## Mg4STe3 [P-4m2, No. 115]
GGA-PBE results
lowest optical-branch frequency at the BZ center (negative for an imaginary mode): 45.93 1/cm

## B3NP2 [Imm2, No. 44], under biaxial strain of +3% in the (100) plane, other dimensions fixed
GGA-PBEsol results
lowest optical-branch frequency at the BZ center (negative for an imaginary mode): 291.5 1/cm

## TiO2-II [Pbcn, No. 60], -1.5% strain applied along the [001] axis
GFN1-xTB (tight binding) results
lowest optical-branch frequency at the BZ center (negative for an imaginary mode): 142.4 1/cm

## Fe4CoPtNi2 [P4/mmm]
EAM (force field) results
remark: doubtful: it relaxed to a cell whose proportions differ from the given one's by over 8%
lowest optical-branch frequency at the BZ center (negative for an imaginary mode): 72.86 1/cm

## GeSi2 [Imm2, No. 44], biaxially strained by +0.8% in the (001) plane
Tersoff (force field) results
lowest optical-branch frequency at the BZ center (negative for an imaginary mode): 152.1 1/cm

## rock-salt PbSe [Fm-3m, No. 225], biaxially strained by -1.6% in the (001) plane
GGA-PBE results
lowest optical-branch frequency at the BZ center (negative for an imaginary mode): 26.72 1/cm

## Al2NP [P3m1], +2% biaxial strain in the (11-20) plane, other dimensions held
GGA-PBE results
lowest optical-branch frequency at the BZ center (negative for an imaginary mode): 146.9 1/cm

## W2Se3S, 2D sheet, under an in-plane biaxial strain of -1%
GFN1-xTB (tight binding) results
lowest optical-branch frequency at the BZ center (negative for an imaginary mode): 92.77 1/cm

## PtSe2, 2D sheet
GGA-PBE results
lowest optical-branch frequency at the BZ center (negative for an imaginary mode): 170.4 1/cm

## ZnIn2GeO6 [P-6m2, No. 187]
MACE-MPA-0 (machine-learned potential) results
lowest optical-branch frequency at the BZ center (negative for an imaginary mode): 59.18 1/cm

## KNbO3 [P4mm, No. 99]
r²SCAN results
lowest optical-branch frequency at the BZ center (negative for an imaginary mode): -121.9 1/cm
mean clamped-ion dielectric constant: 5.079
directionally averaged long-wavelength refractive index: 2.254
optical birefringence (extraordinary minus ordinary): -0.219
experiment: KNbO3 (Amm2): electronic permittivity = 4.69, refractive index = 2.2 (single crystal, at 633 nm); KNbO3 (orthorhombic, Amm2): size of the birefringence = 0.1323 (single crystal, at 1064 nm)

## SnSiS2Se2 [P2/m, No. 10], same cell size and shape as SnGeS2Se2
PBE+D3(BJ) results
lowest optical-branch frequency at the BZ center (negative for an imaginary mode): 91.56 1/cm

## K2PdCl4 [P4/mmm, No. 123], biaxially strained by -0.75% in the (001) plane
rev-vdW-DF2 results
lowest optical-branch frequency at the BZ center (negative for an imaginary mode): 87.59 1/cm

## SbTaO4 [Pmn21, No. 31]
SevenNet-l3i5 (machine-learned potential) results
lowest optical-branch frequency at the BZ center (negative for an imaginary mode): -63.17 1/cm

## ZrS2 [P-3m1, No. 164]
CHGNet 0.3.0+D3(BJ) (machine-learned potential) results
lowest optical-branch frequency at the BZ center (negative for an imaginary mode): 124.1 1/cm

## hexagonal close-packed Zn, biaxially strained by +2.25% in the (11-20) plane
SevenNet-l3i5 (machine-learned potential) results
lowest optical-branch frequency at the BZ center (negative for an imaginary mode): 47.70 1/cm